{"formula": "La2Ni3", "sg": "Cmce", "xc": "r²SCAN", "mass density [g/cm3]": 7.95, "formation energy with respect to competing phases [meV per atom]": 3, "cohesive energy of the solid [eV per atom]": 4.63, "DOS at EF [per eV per atom]": 0.84}
{"formula": "HgNbVO6", "sg": "C2/m", "xc": "r2SCAN+D4", "mass density [g/cm3]": 5.98, "formation energy with respect to competing phases [meV per atom]": 23}
{"formula": "Pd5AgP", "sg": "P4/mmm", "xc": "r2SCAN+rVV10", "mass density [g/cm3]": 10.55, "formation energy with respect to competing phases [meV per atom]": 2, "cohesive energy of the solid [eV per atom]": 4.45, "DOS at EF [per eV per atom]": 0.38}
{"formula": "WBeB", "sg": "P-6m2", "xc": "GGA-PBEsol", "mass density [g/cm3]": 12.31, "DOS at EF [per eV per atom]": 0.25}
{"formula": "Cs2LiAsO4", "sg": "Cmc2_1", "xc": "r²SCAN", "mass density [g/cm3]": 4.55, "formation energy with respect to competing phases [meV per atom]": -10, "cohesive energy of the solid [eV per atom]": 4.09}
{"formula": "SeO2", "sg": "Pnma", "measured": "SeO2 (selenolite, P42/mbc): density 4.16 g/cm³ (calculated from X-ray cell)", "xc": "r2SCAN+rVV10", "mass density [g/cm3]": 4.40, "formation energy with respect to competing phases [meV per atom]": 21, "cohesive energy of the solid [eV per atom]": 3.53}
{"formula": "ZrTe2", "sg": "Fd-3m", "measured": "ZrTe2 (P-3m1): density 6.38 g/cm³, cohesive energy 4.58 eV per atom (heats of formation)", "xc": "r²SCAN", "mass density [g/cm3]": 5.91, "formation energy with respect to competing phases [meV per atom]": 20, "cohesive energy of the solid [eV per atom]": 4.46, "DOS at EF [per eV per atom]": 0.05}
{"formula": "Hf2O", "sg": "Pnnm", "xc": "r²SCAN", "mass density [g/cm3]": 13.63, "formation energy with respect to competing phases [meV per atom]": 44, "DOS at EF [per eV per atom]": 0.24}
{"formula": "Li4H3F", "sg": "P3m1", "xc": "r²SCAN", "mass density [g/cm3]": 1.05, "formation energy with respect to competing phases [meV per atom]": 38, "cohesive energy of the solid [eV per atom]": 2.88}
{"formula": "LaRhS3", "sg": "Cmcm", "xc": "r²SCAN", "mass density [g/cm3]": 5.76, "formation energy with respect to competing phases [meV per atom]": 61, "cohesive energy of the solid [eV per atom]": 5.16}
{"formula": "GaNbCl6", "sg": "R-3", "xc": "r2SCAN+D4", "mass density [g/cm3]": 2.86, "formation energy with respect to competing phases [meV per atom]": 130}
{"formula": "OsBe2", "sg": "Fd-3m", "xc": "r²SCAN", "mass density [g/cm3]": 12.06, "cohesive energy of the solid [eV per atom]": 5.53, "DOS at EF [per eV per atom]": 0.469}
{"formula": "Ag3SCl", "sg": "R3m", "xc": "r2SCAN+rVV10", "mass density [g/cm3]": 5.72, "formation energy with respect to competing phases [meV per atom]": 162, "cohesive energy of the solid [eV per atom]": 2.95, "DOS at EF [per eV per atom]": 0.19}
{"formula": "Ca3NiC6", "sg": "P6_3/m", "xc": "r²SCAN", "mass density [g/cm3]": 2.46, "formation energy with respect to competing phases [meV per atom]": 72, "cohesive energy of the solid [eV per atom]": 5.84}
{"formula": "CsSrGaH6", "sg": "F-43m", "xc": "r2SCAN+rVV10", "mass density [g/cm3]": 3.31, "formation energy with respect to competing phases [meV per atom]": 246, "cohesive energy of the solid [eV per atom]": 2.37}
{"formula": "YNb3O6", "sg": "P-62m", "xc": "r²SCAN", "mass density [g/cm3]": 6.02, "formation energy with respect to competing phases [meV per atom]": -26, "cohesive energy of the solid [eV per atom]": 7.04}
{"formula": "Tb3AuSnS7", "sg": "P63", "xc": "r²SCAN", "mass density [g/cm3]": 6.44, "formation energy with respect to competing phases [meV per atom]": 37}
{"formula": "gamma-GeSe", "sg": "P63mc", "measured": "GeSe (orthorhombic, Pnma): density 5.52 g/cm³", "xc": "r2SCAN+D4", "mass density [g/cm3]": 5.26, "formation energy with respect to competing phases [meV per atom]": -9}
{"formula": "HfIr6Ga", "sg": "Fm-3m", "xc": "r²SCAN", "mass density [g/cm3]": 19.65, "formation energy with respect to competing phases [meV per atom]": 130, "cohesive energy of the solid [eV per atom]": 6.90, "DOS at EF [per eV per atom]": 1.06}
{"formula": "RbTeSe", "sg": "Cm", "xc": "r2SCAN+rVV10", "mass density [g/cm3]": 4.12, "cohesive energy of the solid [eV per atom]": 2.76}
{"formula": "LiSiON", "sg": "Pca21", "xc": "r2SCAN+D4", "mass density [g/cm3]": 2.79, "formation energy with respect to competing phases [meV per atom]": -13}
{"formula": "In2WN4", "sg": "Fd-3m", "xc": "r²SCAN", "mass density [g/cm3]": 8.68, "formation energy with respect to competing phases [meV per atom]": 94, "cohesive energy of the solid [eV per atom]": 4.73}
{"formula": "TaIr", "sg": "Pmma", "xc": "r²SCAN", "mass density [g/cm3]": 19.54, "formation energy with respect to competing phases [meV per atom]": 10, "cohesive energy of the solid [eV per atom]": 8.18, "DOS at EF [per eV per atom]": 0.70}
{"formula": "Y3ThIrI5", "sg": "Cm", "xc": "r2SCAN+rVV10", "mass density [g/cm3]": 6.43, "cohesive energy of the solid [eV per atom]": 4.72, "DOS at EF [per eV per atom]": 0.214}
{"formula": "Ba3Ti2O7", "sg": "Fmm2", "xc": "r²SCAN", "mass density [g/cm3]": 5.95, "formation energy with respect to competing phases [meV per atom]": 5, "cohesive energy of the solid [eV per atom]": 6.28}
{"formula": "vacancy-ordered double perovskite Rb2PtBr6", "xc": "r²SCAN", "mass density [g/cm3]": 4.81, "formation energy with respect to competing phases [meV per atom]": -123, "cohesive energy of the solid [eV per atom]": 2.88}
{"formula": "NaCaLuH6", "sg": "P-6", "xc": "r²SCAN", "mass density [g/cm3]": 4.19, "formation energy with respect to competing phases [meV per atom]": -21, "cohesive energy of the solid [eV per atom]": 3.00}
{"formula": "Tl5Se2Br", "sg": "I4/mcm", "xc": "r2SCAN+rVV10", "mass density [g/cm3]": 8.71, "formation energy with respect to competing phases [meV per atom]": -13, "cohesive energy of the solid [eV per atom]": 2.90}
{"formula": "SrBiO2Br", "sg": "Cmcm", "xc": "r²SCAN", "mass density [g/cm3]": 6.38, "formation energy with respect to competing phases [meV per atom]": -75, "cohesive energy of the solid [eV per atom]": 4.36}
{"formula": "K2SnO3", "sg": "Cmc2_1", "measured": "K2SnO3 (Pnma): density 3.83 g/cm³ (X-ray density, X-ray diffraction)", "xc": "r²SCAN", "mass density [g/cm3]": 3.87, "formation energy with respect to competing phases [meV per atom]": -20, "cohesive energy of the solid [eV per atom]": 4.03}
{"formula": "KTl4Se2I", "sg": "I4/mcm", "xc": "r2SCAN+rVV10", "mass density [g/cm3]": 7.48, "formation energy with respect to competing phases [meV per atom]": 19, "cohesive energy of the solid [eV per atom]": 2.87}
{"formula": "Zr3Ru", "sg": "P4/mmm", "xc": "r²SCAN", "mass density [g/cm3]": 7.73, "formation energy with respect to competing phases [meV per atom]": 43, "cohesive energy of the solid [eV per atom]": 6.16, "DOS at EF [per eV per atom]": 0.87}